Simulation summary

Within PBEsol, the rock-salt yttrium monoarsenide(001) surface (#225) (11.7 Å film) is found to have a work function of 4.25 eV. Within LDA, BeAgGaS3 (#2) (remark: without LO-TO splitting) is found to have a top optical phonon of 636 cm-1.